Simulation summary

Task: estimate the GGA-PBEsol result for Zr$_{\mathrm{Mo}}$ in molybdenum monoboride in No. 15 (1 out of 14).
Answer: substitution energy E$_{sub}$ -0.53 eV

Task: estimate the r2SCAN meta-GGA result for a neutral Ti-on-Sb antisite (next to 2 Pt and 8 Ti) in Ti10PtSb5 in I422 (32-atom cell, from the pure elements).
Answer: E$_{form}$ 1.00 eV

Task: estimate the PBEsol+D3 result for ordered Ga$_{0.4}$Al$_{0.6}$N in No. 44 (remark: doubtful: it includes the strain energy of another functional's geometry).
Answer: enthalpy of formation -1.33 eV/atom

Task: estimate the r2SCAN meta-GGA result for RuIn2 in P4/mmm.
Answer: electronic DOS in a window of about ±0.4 eV centered on the Fermi energy 0.445 states/eV per atom

Q: What does N12 give for Na$_2$TiTeO$_6$(11$\bar{2}$0) surface in No. 148 (slab thickness = 5.4 Å) (remark: doubtful: it includes the strain energy of another functional's geometry)?
A: The surface energy γ is 0.71 J/m^2.

Task: estimate the r2SCAN meta-GGA result for Pt$_7$Au$_2$(10$\bar{1}$0) surface in No. 162 (slab thickness = 8.4 Å).
Answer: surface energy γ 1.77 J/m^2

Task: estimate the GGA-PBEsol result for Hf$_{\mathrm{Y}}$ in YZr$_{11}$ in No. 191 (1 out of 4).
Answer: substitution energy E$_{sub}$ 0.00 eV

Task: estimate the r2SCAN meta-GGA result for La$_4$ZrSc$_3$Bi$_2$Sb$_2$ in No. 5 (remark: doubtful: the cell and its end members may not have kept one structure).
Answer: enthalpy of mixing ΔH$_{mix}$ from the I4mm end members La$_2$Sc$_2$BiSb and La$_2$Zr$_2$BiSb 10.11 meV per atom